First-principles data

Q³ α-cristobalite SiO2(101) surface (4.9 SiOH nm⁻²), band of the O-H stretch of OH bonded to Si (2 modes per cell) at the reacting site before the step O-SiMe3* + [AlMe2(OiPr)]2 → O-Al2Me3(OiPr)2* + SiMe4 (earlier: SiMe3(NMe2) binds at O-H and loses NMe2 as HNMe2), cell area 1.6 nm² / r²SCAN+rVV10 (remark: not checked against measurements) / infrared intensity (per cell, field normal to the surface): 37 km/mol